Simulation summary

r²SCAN+rVV10 gives Cs5AuBi2 [R-3m] an ab-plane hole mass of 0.96 m0 and a m*_h,∥c of 0.79 m0.

r2SCAN gives La2Au3Zn4Ge [No. 115] an average Bader volume of La of 22.6 Å^3, an average Bader volume of Au of 26.0 Å^3, an average Bader volume of Zn of 15.0 Å^3 and an average Bader volume of Ge of 21.4 Å^3.

r2SCAN predicts that Mg4Pd2In5 [P2/m] has a rigidity modulus of 24.5 GPa, an elastic modulus of 64.4 GPa, a Poisson's ratio of 0.31, a density of 6.37 g/cc, a modulus of hydrostatic compression of 57.5 GPa and a universal anisotropic index of 0.51.

r2SCAN gives SrMgSbF [No. 129] a B_0 of 46 GPa.

r2SCAN gives Cr4SnGeC2 [P-6m2] an EFG tensor eigenvalue V_zz for C of 0.16 ×10²¹ V/m² and an electric field gradient asymmetry η at the carbon nucleus of 0.00.

r²SCAN+rVV10 shifted to the HSE06 gap predicts that FrH [No. 221] has a direct optical absorption onset E_onset at 10 μm⁻¹ of 3.82 eV, a direct optical absorption coefficient α at λ = 589 nm of 0.00 per μm and an ideal PCE at 0.5 μm absorber thickness (direct transitions only) of 2.4 %.

r2SCAN gives ordered Hf0.5Zr0.5PdCuGa [No. 115] a plasma frequency ω_p of 3.97 eV, a Fermi velocity v_F (rms) of 5.33 ×10⁵ m/s, an interconnect figure of merit ρλ of 17.2 ×10⁻¹⁶ Ω m², a minimum plasma frequency of 3.94 eV, a ħω_p (max) of 3.99 eV and a ρλ product along the best axis of 17.1 ×10⁻¹⁶ Ω m².

r²SCAN+rVV10 gives Sr2ZnBiSb [No. 11] an electronic density of states N(E_F) with SO coupling of 0.07 per eV per atom.

r2SCAN gives RbIr(PO4)2 [R-3] an average volume per atom of 14 Å³/atom.

r2SCAN predicts that NaCaZnScSi4O12 [C2] has an average electron effective mass of 0.47 m0.

r2SCAN gives Ti2VGa [No. 40] a largest spin magnetic moment in an atom-centered sphere of 1.62 Bohr magnetons and an energy by which the best altermagnetic configuration is favored over the best non-altermagnetic one of -80 meV per magnetic atom.

r²SCAN+U shifted to the HSE06 gap gives LiHf2VF11 [No. 12] a static refractive index n(0) of 1.51, a high-frequency dielectric constant of 2.29, a refractive index n (λ = 589 nm) of 1.53, a long-wavelength refractive-index anisotropy of 0.045, a birefringence at a wavelength of 589 nm of 0.056 and an Abbe number (ν_d) of 41.